With PBEsol+DMFT, we obtain for iron(III) tantalate (FeTaO4) (space group F222, orthorhombic) a maximum dynamically screened moment of a d shell in the paramagnetic state of 4.704 μB and a largest instantaneous d-shell magnetic moment of 4.731 μB.

With r²SCAN, we obtain for MgSi4 (space group I4/m) a density of states within about 0.2 eV of the Fermi energy of 0.340 states/eV per atom, a polarization-averaged intraband plasma energy of 9.031 eV, a ħω_p,ab of 8.123 eV, an unscreened plasma frequency along c of 10.62 eV, a mean ρ0 × λ over crystal directions of 7.914 10⁻¹⁶ Ω m² and a ρλ perpendicular to the c-axis of 9.200 10⁻¹⁶ Ω m².

With PBEsol, we obtain for VCoGe (space group P63/mmc, hexagonal) (biaxial ε∥ = -1.6%, (0001) plane) an energy difference ΔE with respect to the unstrained lattice of 8.907 meV per atom and an average in-plane normal stress (+ tensile, − compressive) of -7.309 GPa.

Calculations on V3WSi2C2 (space group P3m1, trigonal) with PBEsol yield a lowest Γ-point phonon frequency excluding acoustic modes (imaginary reported as negative) of 109.0 cm^-1, an ab-plane electron-phonon resistivity at 300 K of 30.76 μΩ·cm, an electron-phonon coupling constant λ of 0.599 and an electron mean free path at 300 K of 3.822 nm.

Calculations on HgCd2STe2 (space group C2, monoclinic) with PBEsol yield an average of the 4 shortest interatomic distances from the Hg site of 2.918 Å.

With HSE06, we obtain for Hf2TiMoN4 (space group P2/m, monoclinic) a theoretical band gap Eg of 0.0 eV.

Calculations on normal spinel magnesium aluminate (biaxial ε∥ = -1%, (110) plane) with PBEsol yield an energy difference ΔE with respect to the unstrained lattice of 2.537 meV per atom and an average in-plane normal stress (+ tensile, − compressive) of -4.002 GPa.

Calculations on Ga2Al3N5 (space group R3m, rhombohedral) (under 4 GPa pressure) with r²SCAN yield a (V − V0)/V0 of -1.864 %.

With PBEsol, we obtain for NaK2Rb2F5 (space group C2/m, monoclinic) (remark: doubtful) a reciprocal of the direction-averaged inverse hole effective mass of 2.779 m0.

Calculations on CsLiGeF6 (space group P312, trigonal) (biaxial ε∥ = +3%, (0001) plane) with r²SCAN yield a lowest Γ-point phonon frequency excluding acoustic modes (imaginary reported as negative) of 46.11 cm^-1.

Calculations on IrPt2Al2 (space group P-3m1, trigonal) (under 20 GPa pressure) with sX-LDA yield a volume of 13 Å3/atom.

Calculations on CrIr5 (space group Cmmm, orthorhombic) with SOGGA yield a ΔEf of -0.1 eV/atom.